Computed values

Q: What does harmonic transition-state theory on rev-vdW-DF2 give for the reaction Ru(EtCp)(dmpd)* → Ru(cyclo[C(CHCH3)CHCHCHCH])(dmpd)* + H* on Ru(0001) precovered with 0.6 (EtCp) per nm² (1.59 nm² cell, dmpd: 2,4-dimethylpentadienyl) (remark: this method missed its lab check on clean surfaces' barriers; any barrier to entering the layer is left out; may be too fast, as any rise to the separated fragments isn't counted)?
A: The log10 of the reactive sticking coefficient at 300 °C, neglecting site blocking by the layer is 0.0.

Task: estimate the harmonic transition-state theory on rev-vdW-DF2 result for the reaction Mo(CH2CHCH2)Cp(CO)2* → Mo(cyclo[CCHCHCHCH])(CH2CHCH2)(CO)2* + H* on Mo(110) precovered with 4.6 H per nm² (1.75 nm² cell) (remark: this method missed its lab check on clean surfaces' barriers; the barrier may be far too high, as the path may not begin at the reactant's lowest pose; may be too fast, as any rise to the separated fragments isn't counted).
Answer: log10 of the reactive sticking coefficient at 300 °C, neglecting site blocking by the layer 0.0

Task: estimate the harmonic transition-state theory on RPBE//rev-vdW-DF2 result for the elementary step *NH3 → *NH2 + *H on Ir(111) in the presence of 1.9 adsorbed MeCp per nm² (1.61 nm² cell) (remark: any barrier to entering the layer is left out).
Answer: log10 of the reactive sticking coefficient at 300 °C, neglecting site blocking by the layer -10.1

Task: estimate the harmonic transition-state theory on RPBE//rev-vdW-DF2 result for the surface reaction SiCl2I2(ads) → SiCl2I(ads) + I(ads) on C49-TiSi2(021) with Si termination (lattice parameters a < c < b).
Answer: log10 of the reaction probability per incident gas molecule at 300 °C -8.5